formula  space group  case  method  remark  result  experiment
corundum-type O₃V₂  No. 167  -  PBEsol+DMFT  -  largest long-lived d-shell local moment in the paramagnetic state 1.642 μB; maximum equal-time d-shell moment 2.067 μB; quasi-particle mass in units of the bare band mass 4.984  -
Ge₂NbSc₂Ta  No. 115  (001) surface plane, 14.7 Å slab  DFT (LDA)  doubtful: it includes the strain energy of another functional's geometry  E_surf 1.21 J/m^2  -
Ag₂BaS₃SeSn  No. 1  -  DFT-PBEsol  -  atomic volume 25.0 Å³/atom  -
Zn4Te3Se  I4mm  -  TASK  -  hole conductivity effective mass (directional harmonic mean) 0.383 m_0  -
AlBa₂Ga₃Se₈  No. 6  -  PET-MAD-S 1.6 (machine-learned potential)  -  polycrystalline shear wave velocity 1.941 km s⁻¹; elastic Debye temperature θD 208.2 K  -
Ga₂NbV₂  No. 12  neutral niobium vacancy, 30-atom supercell, elemental reference states  r²SCAN+D3(BJ)  -  defect formation energy 2.50 eV  -
AuCo₃Sn₂  No. 164  -  DFT-HSE06  -  magnetic moment per atom 0.71 μB per atom  -
O₄PbZr  No. 109  (110) surface plane, 4.9 Å slab  DFT-r2SCAN  -  conduction band minimum below the vacuum level 6.28 eV  -
C₂RuU₂  No. 139  (001) surface plane, 18.5 Å slab  PBEsol+SOC  -  work function φ 3.23 eV  -
GaAlAs2  Pm  -  GW (G₀W₀@r²SCAN)  -  computed largest energy gap near the Fermi level 1.907 eV; computed electronic gap between occupied and empty levels 1.907 eV  -
η-carbide CCr₃Nb₃  -  niobium-site molybdenum, substituted fraction x = 1/12  PET-OMat-S (machine-learned potential)  -  substitution energy E_sub 0.30 eV  -
Al₃As₂Ga₅N₆  No. 156  -  r²SCAN+SOC  -  density of states within about 0.4 eV of the Fermi energy 0.089 states/eV per atom  -
Hf₄PtS₁₀  No. 12  2D sheet, 1L  vdW-DF-C09  -  conduction band minimum below the vacuum level 5.15 eV  -
S₈Sn₂TaTi  No. 10  -  HSE06+D3(BJ)  doubtful: it includes the strain energy of another functional's geometry  E_form -0.94 eV/atom  -
FePt₂W  No. 139  (100) surface plane, 3.8 Å slab  DFT-HSE06  doubtful: it includes the strain energy of another functional's geometry  E_surf 2.37 J/m^2  -
EuHg  No. 221  neutral antisite mercury on the europium sublattice, 32 atoms per supercell  DFT-PBEsol  doubtful  density of states within about 0.4 eV of the Fermi energy 2.909 states/eV per atom  -
CaGeZn  No. 187  -  MACE-MPA-0 (machine-learned potential)  -  atomic volume 22.2 Å³/atom  -
CdHg4S2Se3  Imm2  neutral Cd-on-Hg antisite (site 2 of 4), 30-atom cell, from the pure elements  PET-OMat-S (machine-learned potential)  -  defect formation energy -1.02 eV  -
Co₆Ge₆Li  No. 191  -  SOGGA  doubtful: it includes the strain energy of another functional's geometry  E_form -0.38 eV/atom  -
NiAs-type STi  -  -  vdW-DF2  -  density of states within about 0.4 eV of the Fermi energy 0.869 states/eV per atom  -
HfN₄Ti₂V  No. 99  titanium-site molybdenum (site 1 of 2), substituted fraction x = 1/8  r²SCAN+D3(BJ)-ATM  -  density of states within about 0.4 eV of the Fermi energy 0.519 states/eV per atom  -
BiCu₂La₃O₈  No. 99  -  TASK  -  maximum atom-resolved spin moment 0.021 μB  -
CoSi  No. 62  (100) surface plane, 5.3 Å slab  rMS-RPBEl  -  work function φ 4.82 eV  CoSi (P213): work function 4.87 eV (polycrystal)
PdTiZr  No. 107  (100) surface plane, 7.9 Å slab  DFT-r2SCAN  -  mean nearest-neighbour (NN) spacing 2.697 Å; extent of the slab's atomic coordinates along the surface normal 6.306 Å; minimum interatomic distance 2.537 Å  -